DFT-r2SCAN predicts that V8Fe in I4/mmm has an unscreened Drude ħω_p of 5.41 eV, a lowest bare plasma energy over all polarisations of 4.79 eV, a lowest plasmon energy ħω_pl of 10.56 eV, a −ε1/ε2 at 633 nm of 0.02, an opaque-surface solar absorptance α_sol of 36 % and a luminous transmittance T_lum for a 10 nm thin film of 18 %. DFT-r2SCAN predicts that Hf2Pt9Au in P4/mmm has an unscreened Drude ħω_p of 4.34 eV, a lowest bare plasma energy over all polarisations of 3.37 eV, an opaque-surface solar absorptance α_sol of 40 %, a luminous transmittance T_lum for a 10 nm thin film of 11 %, a width of the hyperbolic frequency range of 0.00 eV and a mean ε2 over 800–2500 nm (interband only, no Drude term) of 31. DFT-r2SCAN predicts that La2AgGa3Al4 in P-4m2 has an unscreened Drude ħω_p of 2.70 eV, a lowest bare plasma energy over all polarisations of 1.81 eV, a lowest plasmon energy ħω_pl of 13.30 eV, a −ε1/ε2 at 633 nm of 0.06, an opaque-surface solar absorptance α_sol of 38 % and a luminous transmittance T_lum for a 10 nm thin film of 17 %. DFT-r2SCAN predicts that Hf5Ir3 in P63/mcm has an unscreened Drude ħω_p of 2.46 eV, a lowest bare plasma energy over all polarisations of 1.90 eV, a lowest plasmon energy ħω_pl of 15.32 eV, an opaque-surface solar absorptance α_sol of 43 %, a luminous transmittance T_lum for a 10 nm thin film of 20 % and a width of the hyperbolic frequency range of 0.00 eV. DFT-r2SCAN predicts that Co2NiCu in P4mm has an unscreened Drude ħω_p of 6.71 eV, a lowest bare plasma energy over all polarisations of 6.56 eV, a lowest plasmon energy ħω_pl of 11.48 eV, a −ε1/ε2 at 633 nm of 0.77, an opaque-surface solar absorptance α_sol of 28 % and a luminous transmittance T_lum for a 10 nm thin film of 25 %. DFT-r2SCAN predicts that La2NiRh3Sn4 in P-4m2 has an unscreened Drude ħω_p of 4.00 eV, a lowest bare plasma energy over all polarisations of 2.34 eV, a lowest plasmon energy ħω_pl of 13.42 eV, a −ε1/ε2 at 633 nm of 0.10, an opaque-surface solar absorptance α_sol of 42 % and a luminous transmittance T_lum for a 10 nm thin film of 35 %. DFT-r2SCAN predicts that Sc2FeRh5B2 in P4/mbm has an unscreened Drude ħω_p of 2.62 eV, a lowest bare plasma energy over all polarisations of 1.89 eV, a lowest plasmon energy ħω_pl of 21.09 eV, an opaque-surface solar absorptance α_sol of 45 %, a luminous transmittance T_lum for a 10 nm thin film of 19 % and a width of the hyperbolic frequency range of 0.00 eV. r²SCAN+rVV10 gives NaCl-type TbSb an unscreened Drude ħω_p of 2.44 eV, a lowest plasmon energy ħω_pl of 15.22 eV, an opaque-surface solar absorptance α_sol of 60 %, a luminous transmittance T_lum for a 10 nm thin film of 36 % and a mean ε2 over 800–2500 nm (interband only, no Drude term) of 10.